Computed values

Within r2SCAN, the (001) surface of SrAg2AlSe4 (space group I222) (11.7 Å film) is found to have a density of states N(E) averaged over approximately E_F ± 0.2 eV of 0.277 states/eV per atom.
The (110) facet of tetragonal Fe₂Al (space group #141) (t_film = 3.8 Å) was studied in HSE06, where its density of states N(E) averaged over approximately E_F ± 0.2 eV equals 0.280 states/eV per atom and its maximum atom-resolved spin moment equals 3.114 μ_B.